First-principles data

We ran r²SCAN on Ni4Ge3Si (P21/m) and found that its bulk modulus is 156 GPa.
When BaSi2O5 (P3121) is calculated with r²SCAN, the bulk modulus is 76 GPa.
We ran r²SCAN on Rb3AgMg4(PO4)4·4H2O (P1) and found that its bulk modulus is 49 GPa.
When CaPd4Au8 (I4/mmm) is calculated with r²SCAN, the bulk modulus is 127 GPa.
When BaIrO3 (P63cm) is calculated with r²SCAN, the bulk modulus is 75 GPa.
We ran GGA-PBEsol on CsPd2AlGe (P4/nmm) and found that its bulk modulus is 8 GPa.
We ran r²SCAN on Sc2Se2S (Fddd) and found that its bulk modulus is 55 GPa.
When La2Au3Sn5 (Cmc21) is calculated with r²SCAN, the bulk modulus is 63 GPa.